crystal, space group, system, functional, remark, result, expt.
beta-Ga2Se3 (010) surface, Cc, 17.5-Å-thick slab, HSE06@PBE, -, calculated band gap Eg 2.14 eV, "bulk Ga2Se3 (β, Cc): band gap 2.04 eV (77 K, indirect, electroabsorption)"
HfSiC2, R3m, "Sb substituting for Si, under +2.25% of biaxial strain in the (0001) plane (on the ordered crystal's own axes), 1 in 7", r2SCAN meta-GGA, -, calculated largest energy gap near the Fermi level 1.111 eV; calculated gap between the highest occupied and lowest unoccupied levels 0.091 eV, -
ordered KSnAs0.5Sb0.5 (11-20) surface, P3m1, 6.5-Å-thick slab, PBE0@PBE, -, calculated direct band gap 1.406 eV, -
TiTaSiGe, Pmmn, -, BLYP, -, density of electronic states g(E) within roughly 0.4 eV on either side of the Fermi level 0.487 states/eV per atom, -
MnFeNi, I4mm, "(110) surface, 5.2 Å film", DFT (PBEsol), -, density of electronic states g(E) within roughly 0.2 eV on either side of the Fermi level 1.175 states/eV per atom; spin polarization ratio near the Fermi energy -31.84 %; max. atomic spin moment ms 3.703 Bohr magnetons, -
fluorite-type AuAl2, -, "neutral native Al interstitial, 24-atom supercell, Au-rich conditions", PBE+D3(BJ), doubtful: it includes the strain energy of another functional's geometry, E_f 1.77 eV, -
α-Si3N4, P31c, "Se substituting for N (site 3 of 4), 1 in 16", PBE+D3(BJ), -, net spin magnetisation per cell 1 Bohr magnetons; max. atomic spin moment ms 0.570 Bohr magnetons, -
CuGaI4, C2/m, -, PBE+D3(BJ), -, calculated largest energy gap near the Fermi level 1.200 eV; calculated gap between the highest occupied and lowest unoccupied levels 0.000 eV, -
Sn3SiGe4, P-43m, "Al substituting for Sn, 1 in 12", MACE-MPA-0 (machine-learned potential), -, substitution energy E_sub -0.07 eV, -
TaPtS4, -, atomically thin sheet, DFT (PBE), doubtful, density of electronic states g(E) within roughly 0.4 eV on either side of the Fermi level 0.458 states/eV per atom, -
HfGe3O8, P2/m, -, HSE06@PBE, -, calculated band gap Eg 3.37 eV, -
BiSi2NbO8 (100) surface, I-4m2, 3.4-Å-thick slab, DFT (PBE), doubtful: it includes the strain energy of another functional's geometry, E_surf 0.63 J m-2, -